Calculated properties

## bare Ru(0001) versus bare amorphous HfO2, initial uptake of tricarbonyl(2,3-dimethylbutadiene)ruthenium with no inhibitor, precursor at 10 Pa
transition-state theory on r²SCAN+rVV10 (no better than guessing on published processes) results
remark: this method missed its lab check on sticking probabilities; first steps on ideal surfaces, not a film's selectivity; one patch of a glass that a learned potential made; the limits are for a further step that takes 1 s or no time; this approach missed its lab check on selectivity; uptake on Ru(0001) may be too high
lower limit of log10 of the uptake rate on ruthenium (0001) over that on bare HfO2 at 150 °C: 0.0
lower limit of log10 of the uptake rate on ruthenium (0001) over that on bare HfO2 at 250 °C: 0.2
lower limit of log10 of the uptake rate on ruthenium (0001) over that on bare HfO2 at 350 °C: 1.0
upper limit of log10 of the precursor uptake rate on Ru(0001) divided by that on the bare HfO2 surface at 150 °C: 1.8
upper limit of log10 of the precursor uptake rate on Ru(0001) divided by that on the bare HfO2 surface at 250 °C: 5.5
upper limit of log10 of the precursor uptake rate on Ru(0001) divided by that on the bare HfO2 surface at 350 °C: 7.0